DFT results

| compound | case | theory | remark | result |
|---|---|---|---|---|
| V_O containing one H in amorphous Ga_1Sn_2Zn_4O_x | q = 0, H–Ga = 1.58 Å, nearest O at 2.78 Å from H | DFT-r2SCAN | a learned potential made the glass | Bader charge of H -0.41 e |
| Fe(110) with an adatom | reaction FeCl2* + PMe3(g) → FeCl2(PMe3)* at the added Fe atom (originally bonded to 4 Fe), lateral cell area of 1.44 nm² | r²SCAN+rVV10 | not checked against measurements; a ligand lies nearer to the terrace than to the adatom; a state may be metastable | reaction energy for uptake of the ligand -1.80 eV |